Computed values

Ta3Nb2 (space group I4/mmm), neutral Nb-on-Ta antisite (next to 8 Nb), 25-atom cell by r2SCAN+SOC => DOS within ~0.4 eV of E<sub>F</sub> 1.331 states/eV per atom
Y-Zr-Ir compound Y<sub>3</sub>ZrIr<sub>8</sub> (space group Cm, no. 8) by r2SCAN meta-GGA (remark: doubtful: the average over energy may be far from the value at the Fermi level itself, and can even change the other way) => DOS within ~0.4 eV of E<sub>F</sub> 0.687 states/eV per atom